DFT results

Zr2CN in Pmmm, neutral carbon vacancy, under +3% of biaxial strain in the (100) plane ({110} on the underlying cubic axes), 32-atom cell, from the pure elements by PBEsol → E_f 1.13 eV
PdCd3 in Pm-3m, neutral interstitial cadmium, 32-atom cell, Pd-rich by PBEsol (remark: doubtful) → E_f 3.02 eV
Ba3Zr2O7 in I4/mmm, neutral oxygen vacancy (site 3 of 3), 24-atom cell, from the pure elements by r²SCAN+rVV10 (remark: doubtful: it includes the strain energy of another functional's geometry) → E_f 6.63 eV
Y3AlN4 in P-43m, neutral aluminum vacancy, 32-atom cell, from the pure elements by PBEsol (remark: doubtful) → E_f 6.74 eV
Pd2BiSb in P-6m2, neutral interstitial antimony, 32-atom cell, from the pure elements by r2SCAN (remark: doubtful: it includes the strain energy of another functional's geometry) → E_f 1.49 eV
Zr2N in P42/mnm, neutral N vacancy, 24-atom cell, Zr-rich by PBEsol → E_f 0.34 eV
SnPtS3Se in Ima2, neutral selenium-on-sulfur antisite defect (next to 2 Pt and 1 Sn), 24-atom cell, from the pure elements by revTPSS (remark: doubtful: it includes the strain energy of another functional's geometry) → E_f 0.00 eV
GaAl2As3 in P3m1, neutral arsenic vacancy (next to 1 Al and 3 Ga), 24-atom cell, from the pure elements by PET-OMat-S (machine-learned potential) → E_f 3.06 eV
Ti3V2Si3 in P63/mcm, neutral titanium-on-vanadium antisite defect, 32-atom cell, from the pure elements by r2SCAN → E_f 0.00 eV
MoWS3Se in P3m1, neutral molybdenum vacancy (next to 3 S and 3 Se), 36-atom cell, from the pure elements by PET-OMat-S+D3(BJ) (machine-learned potential) → E_f 5.32 eV
Hf5Nb3N8 in P2/m, neutral niobium-on-hafnium antisite defect (site 2 of 3), 32-atom cell, from the pure elements by PET-OMat-S (machine-learned potential) → E_f 1.53 eV
Ga2Al2SnO8 in C2/m, neutral aluminum vacancy, 39-atom cell, from the pure elements by r2SCAN → E_f 13.13 eV
Cd5S2Se2Te in I-4m2, neutral selenium vacancy, 30-atom cell, from the pure elements by PBEsol → E_f 2.66 eV
SnGe in P3m1, neutral copper interstitial, 24-atom cell, Ge-rich by r2SCAN (remark: doubtful: it includes the strain energy of another functional's geometry) → E_f 1.59 eV
TiSnS3Se in P3m1, neutral sulfur-on-tin antisite defect, 24-atom cell, from the pure elements by PET-OMat-S (machine-learned potential) (remark: doubtful: it includes the strain energy of another functional's geometry) → E_f 2.56 eV
LiYGa4 in P-6m2, neutral yttrium vacancy, 36-atom cell, from the pure elements by PBE → E_f 2.56 eV